First-principles data

OsAl (Pm$\bar{3}$m, No. 221), hydrogen diffusing interstitially, in H$_2$ at 1 bar, quantum tunnelling not included, treated as a dilute solid solution with no compound phases | r²SCAN + harmonic transition-state theory (remark: not checked against measurements) | log10 of the permeability in atoms/(m s) (100 °C): 8.0 | log10 of the permeability in atoms/(m s) (400 °C): 13.1 | log10 of the permeability in atoms/(m s) (800 °C): 15.5